formula  system  functional  O-H distance in the transition state (breaking bond) [Å]  H-F distance in the transition state (forming bond) [Å]  magnitude of the transition state's imaginary frequency (rigid slab) [cm-1]  net Bader charge on the adsorbate in the transition state [e]  zero-point correction to the forward barrier [eV]
CH3OH* + F* → CH3O* + HF* over Mo(321) at an F precoverage of 10.8 per nm²  surface cell area 1.11 nm²  rev-vdW-DF2  1.14  1.24  244  -0.58  -0.10